Computed values

r2SCAN+rVV10 run on free-standing (001) slab of polar orthorhombic (Pca21) Hf0.5Zr0.5O2 with 6 cation layers, polar axis c, Hf and Zr in alternate planes, 1×2 cell, with 2 × (OH⁻ added on the positive face and H⁺ added on the negative face), doped with 1 Y for Hf and 1 interstitial H per 53 Å² cell, dopants in the outermost cation layer at the polarization's negative face (remark: not checked against measurements) finished: ECN_av(Y) = 5.2, average Y bond length = 2.250 Å, average Bader charge of Y = 2.26 e, nearest Y–H separation = 3.18 Å, bond-vector change averaged over bonds far from the dopants = 0.01 Å